Hf diffusion in bulk hcp Ru
functional: r2SCAN
remark: this method missed its lab check
sum of migration energy and any defect formation energy: 4.86 eV

Mn transport along the coincidence interface of Cu(111) with TaN(0001) of WC type, N-terminated, periodic interface cell with 4:3 surface cells, 30° between the lattices, TaN strain -0.6% × -0.6%
functional: RPBE
remark: the same calculation in r2SCAN missed its lab check; an idealized interface
diffusion activation energy along [-101], including any defect formation: 0.92 eV
diffusion activation energy along [1-21], including any defect formation: 0.92 eV
activation energy difference relative to bulk diffusion, along the easiest direction: -0.73 eV
activation energy of the triple product sδD_gb minus that of bulk diffusion (easiest direction): -1.58 eV

Cl diffusion along the coincidence interface of Ir(111) with N-terminated wurtzite AlN(000-1), periodic interface cell with 4:3 surface cells, 30° between the lattices, AlN strain 1% × 1%
functional: r2SCAN
remark: this method missed its lab check; an idealized interface
diffusion activation energy along [-101], including any defect formation: 1.49 eV
diffusion activation energy along [1-21], including any defect formation: 1.49 eV
activation energy difference relative to bulk diffusion, along the easiest direction: -1.70 eV
activation energy of the triple product sδD_gb minus that of bulk diffusion (easiest direction): -4.38 eV

N diffusion along the coincidence interface of Ru(0001) with TiN(001), periodic interface cell with 16:11 surface cells, 4.3° between the lattices, TiN strain 3.1% × -0.2%
functional: PBEsol
remark: the same calculation in r2SCAN missed its lab check; an idealized interface
diffusion activation energy along [2-1-10], including any defect formation: 1.37 eV
diffusion activation energy along [01-10], including any defect formation: 1.37 eV
activation energy difference relative to bulk diffusion, along the easiest direction: 0.30 eV
activation energy of the triple product sδD_gb minus that of bulk diffusion (easiest direction): -0.81 eV

Zn diffusion along the Σ3(111)[1-10] symmetric tilt GB in bcc Mo
functional: RPBE
remark: the same calculation in r2SCAN missed its lab check
diffusion activation energy along [1-10], including any defect formation: 1.72 eV
diffusion activation energy along [11-2], including any defect formation: 1.72 eV
activation energy difference relative to bulk diffusion, along the easiest direction: -2.20 eV
activation energy of the triple product sδD_gb minus that of bulk diffusion (easiest direction): -2.65 eV

W self-diffusion along the coincidence interface of W(001) with TiN(001), periodic interface cell with 8:9 surface cells, 45° between the lattices, TiN strain -0.2% × -0.2%
functional: PBEsol
remark: the same calculation in r2SCAN missed its lab check; an idealized interface
diffusion activation energy along [010], including any defect formation: 3.43 eV
diffusion activation energy along [-100], including any defect formation: 3.43 eV

O diffusion along the coincidence interface of Cu(111) with two sheets of graphene, matched at 12:13 surface cells, rotated by 16.1°, graphene strained by -1.5% and -1.5%
functional: r²SCAN+rVV10
remark: the same calculation in r2SCAN missed its lab check; an idealized interface
diffusion activation energy along [-101], including any defect formation: 0.39 eV
diffusion activation energy along [1-21], including any defect formation: 0.39 eV
activation energy difference relative to bulk diffusion, along the easiest direction: -0.24 eV
activation energy of the triple product sδD_gb minus that of bulk diffusion (easiest direction): -1.97 eV

Te diffusion along the Σ11 (113)[1-10] symmetric tilt grain boundary in fcc Rh
functional: r2SCAN
remark: this method missed its lab check
diffusion activation energy along [1-10], including any defect formation: 2.18 eV
diffusion activation energy along [33-2], including any defect formation: 3.03 eV
activation energy difference relative to bulk diffusion, along the easiest direction: -0.96 eV
activation energy of the triple product sδD_gb minus that of bulk diffusion (easiest direction): -1.43 eV

Mg diffusion along the coincident-site Rh(111)/Al2O3(0001) heterointerface (Al-terminated α-Al2O3), periodic interface cell with 3:1 surface cells, 30° between the lattices, Al2O3 strain -2.2% × -2.2%
functional: PBEsol
remark: the same calculation in r2SCAN missed its lab check; an idealized interface; the cell's two interfaces act on each other across the thin layer
diffusion activation energy along [-101], including any defect formation: 1.92 eV
diffusion activation energy along [1-21], including any defect formation: 1.92 eV
activation energy difference relative to bulk diffusion, along the easiest direction: -2.00 eV
activation energy of the triple product sδD_gb minus that of bulk diffusion (easiest direction): -2.50 eV

S diffusion along the coincidence interface of Rh(111) with O-terminated α-quartz SiO2(0001), matched at 13:4 surface cells, rotated by 13.9°, SiO2 strained by -1.5% and -1.5%
functional: PBEsol
remark: the same calculation in r2SCAN missed its lab check; an idealized interface
diffusion activation energy along [-101], including any defect formation: 1.97 eV
diffusion activation energy along [1-21], including any defect formation: 1.97 eV
activation energy difference relative to bulk diffusion, along the easiest direction: -0.54 eV
activation energy of the triple product sδD_gb minus that of bulk diffusion (easiest direction): -2.50 eV

H diffusion along the coincidence interface of Ru(0001) with Ti(0001), matched at 16:13 surface cells, rotated by 13.9°, Ti strained by 2.2% and 2.2%
functional: r2SCAN
remark: this method missed its lab check; an idealized interface; metastable, as the host can rebuild around the defect; the defect probably lies lower away from the interface
diffusion activation energy along [2-1-10], including any defect formation: 0.48 eV
diffusion activation energy along [01-10], including any defect formation: 0.48 eV
activation energy difference relative to bulk diffusion, along the easiest direction: -0.04 eV
activation energy of the triple product sδD_gb minus that of bulk diffusion (easiest direction): -0.61 eV

interfacial diffusion of Mn at the Rh(111)/β-Si3N4(0001) coincidence interface, periodic interface cell with 25:3 surface cells, 30° between the lattices, Si3N4 strain 2% × 2%
functional: RPBE
remark: the same calculation in r2SCAN missed its lab check; an idealized interface
diffusion activation energy along [-101], including any defect formation: 2.57 eV
diffusion activation energy along [1-21], including any defect formation: 2.57 eV
activation energy difference relative to bulk diffusion, along the easiest direction: -0.76 eV
activation energy of the triple product sδD_gb minus that of bulk diffusion (easiest direction): -1.09 eV

Si diffusion along the Σ5 (001) twist grain boundary in bcc W
functional: RPBE
remark: the same calculation in r2SCAN missed its lab check
diffusion activation energy along [310], including any defect formation: 2.34 eV
diffusion activation energy along [-130], including any defect formation: 2.34 eV
activation energy difference relative to bulk diffusion, along the easiest direction: -2.34 eV
activation energy of the triple product sδD_gb minus that of bulk diffusion (easiest direction): -3.80 eV

Al hopping along the Rh/TiN coincidence interface (Rh(111) ∥ TiN(111), N-terminated), periodic interface cell with 16:13 surface cells, 13.9° between the lattices, TiN strain -0.4% × -0.4%
functional: RPBE
remark: the same calculation in r2SCAN missed its lab check; an idealized interface
diffusion activation energy along [-101], including any defect formation: 1.63 eV
diffusion activation energy along [1-21], including any defect formation: 1.63 eV
activation energy difference relative to bulk diffusion, along the easiest direction: -1.58 eV
activation energy of the triple product sδD_gb minus that of bulk diffusion (easiest direction): -1.79 eV

Ti diffusion along the Σ5 (001) twist GB in fcc Al
functional: PBEsol
remark: the same calculation in r2SCAN missed its lab check
diffusion activation energy along [-130], including any defect formation: 1.80 eV

H diffusion along the coincidence interface of Cu(111) with C-terminated 3C-SiC(-1-1-1), periodic interface cell with 13:9 surface cells, 13.9° between the lattices, SiC strain -1.4% × -1.4%
functional: PBEsol
remark: the same calculation in r2SCAN missed its lab check; an idealized interface
diffusion activation energy along [-101], including any defect formation: 0.57 eV
diffusion activation energy along [1-21], including any defect formation: 0.57 eV
activation energy difference relative to bulk diffusion, along the easiest direction: 0.17 eV
activation energy of the triple product sδD_gb minus that of bulk diffusion (easiest direction): -0.03 eV